DFT results

| Compound | Symmetry | System | Theory | Quadrupole coupling eQVzz/h of ⁶⁹Ga [MHz] | Net spin on the atom (in its Voronoi cell) [electrons] |
|---|---|---|---|---|---|
| wurtzite GaN | P63mc | Ni on Ga's site, charge 0, spin 3/2, about C3v symmetry, nucleus: Ga with 4 N at 1.94 to 1.96 Å, 3.17 Å from the atom with the most spin, mean of 3 alike, the higher in isotropic coupling's size of 2 such | PBEsol on HSE06 geometries | 3.38 | 0.008 |